{"formula": "β-silicon nitride", "case": "Se_N, charge +2, spin 1/2, on the N site with 3 Si at a mean 1.73 Å, about C3h symmetry", "xc": "HSE06", "total spin population on the N atoms [electrons]": 0.46, "total spin population on the Se atoms [electrons]": 0.53, "total spin population on the Si atoms [electrons]": 0.00}